First-principles data

- FeB4 (space group Pnnm), +3% uniaxial strain along [010], other dimensions held: WC DOS within ~0.2 eV of E_F 0.353 states/eV per atom